DFT results

Crystal; Symmetry; Case; Functional; Remark; Result
TiAl; P-6m2; 1 + 1 superlattice; PBEsol; doubtful: the average over energy may be far from the value at the Fermi level itself, and can even change the other way; DOS within ~0.4 eV of E_F 1.069 states/eV per atom
orthorhombic Al2AsP; Pmmn, #59; superlattice with a 4 + 4 repeat; PBEsol; -; DOS within ~0.4 eV of E_F 0.309 states/eV per atom
TaZrNbN3; P3m1; -; r2SCAN; -; DOS within ~0.4 eV of E_F 0.391 states/eV per atom
HfZrN; Cmmm; 1 + 1 superlattice; PBE; -; DOS within ~0.4 eV of E_F 0.456 states/eV per atom
La2BiO2; I4/mmm; -; PBEsol; doubtful; DOS within ~0.4 eV of E_F 0.160 states/eV per atom
hexagonal tungsten chromium molybdenum nitride (W2CrMoN4); P-6m2, #187; superlattice with a 2 + 2 repeat; PBE; -; DOS within ~0.4 eV of E_F 0.508 states/eV per atom
tetragonal platinum antimonide (Pt3Sb); I4/mmm, #139; -; vdW-DF-C09; -; DOS within ~0.4 eV of E_F 0.336 states/eV per atom
SnP; P-3m1; -; LDA; -; DOS within ~0.4 eV of E_F 0.233 states/eV per atom
orthorhombic tungsten hafnium titanium oxide (W2HfTiO8); Pmma, #51; superlattice with a 2 + 2 repeat; PBE; -; DOS within ~0.4 eV of E_F 0.544 states/eV per atom
tetragonal Nb2HfCN2; I4/mmm, #139; -; rSCAN; -; DOS within ~0.4 eV of E_F 0.417 states/eV per atom
hexagonal YAuSn intermetallic; P63mc, #186; -; r2SCAN+rVV10; doubtful; DOS within ~0.4 eV of E_F 0.136 states/eV per atom
tetragonal barium niobium titanium oxide (Ba2NbTiO6); P4/mmm, #123; -; PBEsol; -; DOS within ~0.4 eV of E_F 0.200 states/eV per atom
orthorhombic iron nickel boride (FeNiB2); Pmn21, #31; -; PBE; -; DOS within ~0.4 eV of E_F 0.487 states/eV per atom
trigonal CoPtNi4Cu2 intermetallic; P3m1, #156; superlattice with a 2 + 2 repeat; PBEsol; -; "DOS within ~0.4 eV of E_F 1.221 states/eV per atom; spin polarization near the Fermi level -61.03 %; max. atomic spin moment m_s 1.711 μB"
tetragonal Zr2Ta2C2PN; P4/mmm, #123; superlattice with a 2 + 2 repeat; PBEsol; -; DOS within ~0.4 eV of E_F 0.344 states/eV per atom
InAlPBi; P3m1; -; PBE; -; DOS within ~0.4 eV of E_F 0.259 states/eV per atom
monoclinic copper cobalt nickel germanide (CuCoNiGe2); Pm, #6; superlattice with a 4 + 4 repeat; r2SCAN; -; DOS within ~0.4 eV of E_F 0.516 states/eV per atom
trigonal gold aluminum lead oxide (Au2AlPbO4); P-3m1, #164; superlattice with a 1 + 1 repeat; rev-vdW-DF2; -; DOS within ~0.4 eV of E_F 0.228 states/eV per atom
tetragonal Ti2TaNbRu4 intermetallic; P4/mmm, #123; -; r2SCAN; doubtful; DOS within ~0.4 eV of E_F 0.750 states/eV per atom
monoclinic MoReS2TeSe; Pm, #6; superlattice with a 1 + 1 repeat; LDA; -; DOS within ~0.4 eV of E_F 0.422 states/eV per atom
trigonal tantalum tungsten carbide (TaWC2); P3m1, #156; -; PBE; -; DOS within ~0.4 eV of E_F 0.597 states/eV per atom
Ti2TaCrC2; P63/mmc; -; WC; -; "DOS within ~0.4 eV of E_F 0.533 states/eV per atom; spin polarization near the Fermi level 2.38 %; max. atomic spin moment m_s 2.350 μB"
rhombohedral MoW3 intermetallic; R-3m, #166; -; WC; -; DOS within ~0.4 eV of E_F 0.518 states/eV per atom
hexagonal VSiC2; P63mc, #186; -; PBE; -; DOS within ~0.4 eV of E_F 0.542 states/eV per atom